First-principles data

At the a collision-limit estimate on ωB97M-V//PBE0-D3(BJ) level, the gas-phase reaction Hf(OMe)3(OSiMe3) → Hf(OMe)3 + OSiMe3 (remark: not checked against measurements) shows a log10 of an upper bound on the high-pressure rate constant in s⁻¹ at 200 °C of -41.4, a log10 of an upper bound on the high-pressure rate constant in s⁻¹ at 300 °C of -30.4 and a log10 of an upper bound on the high-pressure rate constant in s⁻¹ at 400 °C of -22.6.
At the HSE06 on r²SCAN geometries level, an O atom (bonded to 1 In, 1 Ga and 2 Zn; 3.78 Å from the defect) at an O vacancy holding two H (charge +2; as one H on metal and a hydroxyl; the missing O was bonded to 3 In and 1 Zn; nearest metals In at 2.0 Å, Zn at 2.1 Å, In at 2.3 Å, In at 2.7 Å and Ga at 3.1 Å) in amorphous 4:2:3 indium-gallium-zinc oxide (remark: such values missed their lab check; a learned potential made the glass) shows a ¹⁷O NMR quadrupolar coupling parameter C_Q of 1.76 MHz.
At the PBEsol ΔSCF on r²SCAN+rVV10 geometries level, a C atom (bonded to H, C and N, and to Ti of the surface; one of 2 alike) of intact adsorbed pyridine on bare TiN(100) (coverage 0.86 per nm²) (remark: not checked against measurements) shows a core-level C 1s binding-energy shift (relative to C bonded to H, N and C in gaseous pyridine, after adding the adsorbate-free surface's work function) of -3.45 eV.
According to r²SCAN ΔSCF, an O atom (of a hydroxyl; neighbours In at 2.08 Å (which has 6 O), In at 2.18 Å (5 O); H at 0.995 Å; 1.0 Å from the defect) at interstitial H (charge -1; as a hydroxyl; nearest metals In at 2.5 Å, Ga at 2.5 Å, In at 2.6 Å, In at 2.6 Å and In at 2.9 Å) in a-In-Ga-O (cation ratio In:Ga = 2:1) (remark: a learned potential made the glass; it may ionize in a larger cell; metals trap two of the electrons, and in HSE06 such forms are almost never as stable as charge +1; includes a lasting rearrangement of the glass; without the cell's charged background, about 0.2 eV higher per unit of positive charge) has a XPS chemical shift ΔE$_{b}$ of the O 1s level relative to its mean in the defect-free film of 0.42 eV.